compound	symmetry	system	theory	remark	result	expt.
SnCdPbS$_3$	P3m1, no. 156	(11$\bar{2}$0)-oriented surface, 8.1 Å thick layer	hybrid DFT (HSE06)	-	mean distance to the nearest neighbour 2.591 Å; distance between the film's outermost nuclei 7.022 Å; shortest distance between two atoms 2.518 Å	-
Sn$_2$CaTe$_3$	P$\bar{3}$m1, no. 164	(10$\bar{1}$0)-oriented surface, 7.7 Å thick layer	WC	-	electron affinity 4.3 eV	-
V$_2$Hf$_3$Ge$_3$	P6$_3$/mcm, no. 193	Mo incorporated on the Hf sublattice, 1/12 substitution	HSE12s	-	density of states within about 0.4 eV of the Fermi level 0.391 states/eV per atom	-
Cu2Ca2SrBaN2	Amm2, #38	-	DFT-PBEsol	-	volume 22 Å³/atom	-
ZnCd$_2$SeTe$_2$	I$\bar{4}$m2, no. 119	(100)-oriented surface, 11.0 Å thick layer	TASK	-	calculated band gap 2.4 eV	-
Cd$_2$SPo	I$\bar{4}$2d, no. 122	-	PET-MAD-S 1.6 (machine-learned potential)	-	volume 31 Å³/atom	-
wolframite-type indium orthotantalate	-	Mo incorporated on the Ta sublattice, 1/4 substitution	PBEsol+DMFT	-	largest lasting moment of a d shell in the paramagnet 0.859 μB; largest instantaneous moment of a d shell 1.616 μB	-
Pb5SnTe6	C2/m	-	hybrid DFT (HSE06)	-	calculated band gap 0.9 eV	-
TaHf$_2$TiSe$_8$	C2/m, no. 12	-	MS-B86bl	-	density of states within about 0.4 eV of the Fermi level 0.328 states/eV per atom	-
stannite HgCu$_2$GeS$_4$	I$\bar{4}$2m, no. 121	-	PBE0+SOC	-	calculated widest gap near the Fermi level 1.865 eV; calculated gap between filled and empty levels 1.865 eV	HgCu2GeS4 (high-temperature orthorhombic, Pmn21): band gap = 1.6 eV
Sr$_2$CN$_2$ClBr	Cm, no. 8	S incorporated on the Cl sublattice, 1/6 substitution	DFT (r2SCAN)	-	net spin moment of the cell 1 μB	-
BaLiP	P$\bar{6}$m2, no. 187	(11$\bar{2}$0)-oriented surface, 8.7 Å thick layer	WC	-	surface energy 0.8 J/m2	-
BaNb4O6	P4/mmm	B substituting for O (6-fold site), 1 in 24	DFT-PBEsol	-	substitution energy 6.9 eV	-
TiMgN$_2$	Pnma, no. 62	-	DFT (r2SCAN)	-	volume 11 Å³/atom	-
VNb$_2$Se$_4$	C2/m, no. 12	(010)-oriented surface, 3.4 Å thick layer	hybrid DFT (HSE06)	not the ground state	ionization energy 5.1 eV	-
BiCuO$_2$	C2/m, no. 12	-	hybrid DFT (HSE06)	-	energy of formation -0.8 eV/atom	-
BeTi	Pm-3m	Zr substituting for Ti, 1 in 32	SOGGA11	-	substitution energy 0.2 eV	-
TiTaW4	Cmmm	(100) surface, 8.9 Å film	EAM (force field)	-	surface energy 2.2 J/m2	-
PbFCl-type NdSeF	-	-	PBEsol+SOC	doubtful	largest spin moment on one atom 2.866 μB; largest orbital moment on one atom, in size 1.846 μB	-
NiPdTe	Pnma, no. 62	(010)-oriented surface, 5.6 Å thick layer	TM	-	density of states within about 0.2 eV of the Fermi level 0.702 states/eV per atom	-
LaPd4Sn2	I4/mcm	(101) surface, 11.7 Å film	hybrid DFT (HSE06)	-	density of states within about 0.2 eV of the Fermi level 0.415 states/eV per atom	-
full-Heusler GaNi$_2$Zr	-	(110)-oriented surface, 10.7 Å thick layer	DFT (r2SCAN)	-	work function 3.9 eV	-
Sn$_4$GeSSe$_9$	P1, no. 1	neutral S self-interstitial, 30 atoms per supercell	rVV10	doubtful	net spin moment of the cell 0.333 μB; largest spin moment on one atom 0.070 μB	-
CoW	R$\bar{3}$m, no. 166	(10$\bar{1}$0)-oriented surface, 3.9 Å thick layer	hybrid DFT (HSE06)	-	density of states within about 0.2 eV of the Fermi level 0.553 states/eV per atom; spin polarisation near the Fermi level -14.94 %; largest spin moment on one atom 2.014 μB	-